Q: What does HSE06 on r2SCAN geometries give for an In atom (bonded to 6 O; 3.90 Å from the defect) at interstitial H (charge -1; as H on metal; nearest metals Zn at 1.6 Å, Zn at 2.0 Å, Ga at 2.5 Å, In at 3.2 Å and In at 3.2 Å) in amorphous phase of In-Ga-Zn-O with 4:2:3 cation stoichiometry (remark: such values missed their lab check, which had only other elements; a learned potential made the glass; usually not the lowest form at this charge)?
A: The ¹¹⁵In quadrupolar coupling constant C_Q is -269 MHz.

Q: What does B2GP-PLYP-D3(BJ)//ωB97X-D3(BJ) give for the gas-phase dissociative ionization e⁻ + AlHMe → AlMe + H⁺ + 2 e⁻ (remark: not checked against measurements)?
A: The thermodynamic threshold energy at 0 K is 15.52 eV.

Q: What does PBEsol on HSE06 geometries give for Si on Hf's site in monoclinic HfO2 [P21/c] (charge -1, spin 1/2, about C1 symmetry, nucleus: O with 3 Hf at 2.05 to 2.15 Å, 2.74 Å from the atom with the most spin)?
A: The ¹⁷O A_iso is -28.0 MHz, the anisotropic ¹⁷O hyperfine coupling constant b (A∥ = a + 2b) is -2.73 MHz, the e²qQ/h for ¹⁷O is -0.95 MHz and the net unpaired spin inside the atomic Voronoi polyhedron is 0.036 electrons.

Q: What does optB88-vdW//r2SCAN+rVV10 give for the reaction [C4H11O2Si]* + Ru(tmm)(CO)3 → [C4H11O2Si]Ru(tmm)(CO)2* + CO (Ru(tmm)(CO)3 = tricarbonyl(trimethylenemethane)ruthenium) at a full inhibitor layer of butyltrihydroxysilane (bound by Si(nBu)(OH)3 + H* → SiC4H11O2* + H2O; 2.8 per nm²) on amorphous SiO₂ surface with an OH density of 4.1 nm⁻² (1.45 nm² cell) (remark: not checked against measurements; an unconfirmed saddle; one patch of a glass that a learned potential made; the slab has a lower form)?
A: The apparent barrier (transition state vs. separated reactants) is 0.69 eV and the ΔE‡ (from the adsorbed state) is 1.60 eV.

Task: estimate the HSE06 on r2SCAN geometries result for a Zn atom (bonded to 4 O; 3.22 Å from the defect) at interstitial H (charge -1; as a hydroxyl; nearest metals Zn at 2.4 Å, In at 2.6 Å, In at 2.6 Å, In at 2.9 Å and Zn at 3.2 Å) in amorphous InGaZnO4 of low density (4.75 g/cm³) (remark: such values missed their lab check; a learned potential made the glass; it may ionize in a larger cell; metals trap two of the electrons, and in HSE06 such forms are almost never as stable as charge +1; the sign means little, as η is near 1).
Answer: nuclear quadrupole coupling constant C_Q of ⁶⁷Zn -21.4 MHz

Q: What does ωB97M-V/SMD//B3LYP-D4 give for TS1 (GeF₃-SiH₃ + HF, Ge–Si cleavage, SiGe cluster model, aq.) (3 further explicit waters, etchant at 1 mol/L, associative path; at this point: Ge-F forms and H transfer)?
A: The Wiberg bond index of the Ge–Si bond to the leaving group is 0.90, the IAO partial charge of the central Ge is 1.45 e, the IAO charge on the leaving Si is 0.49 e and the Wiberg bond order (WBO) of the forming germanium–fluorine bond is 0.16.

Task: estimate the scalar-relativistic ωB97M-V result for an isolated pair of neutral Cd and Bi atoms (lowest electronic state found, relative to the separate atoms) (remark: not checked against measurements).
Answer: potential energy of interaction with the atoms 0.4 Å apart 8717.9 eV, potential energy of interaction with the atoms 0.45 Å apart 6113.4 eV, potential energy of interaction with the atoms 0.5 Å apart 4439.2 eV, potential energy of interaction with the atoms 0.6 Å apart 2509.1 eV, potential energy of interaction with the atoms 0.7 Å apart 1460.2 eV and potential energy of interaction with the atoms 0.8 Å apart 875.5 eV

Q: What does r2SCAN-D4//PBE0-D3(BJ) give for the gas-phase reaction GeH3Br → GeH2Br + H?
A: The BDE at 298 K is 331.2 kJ/mol.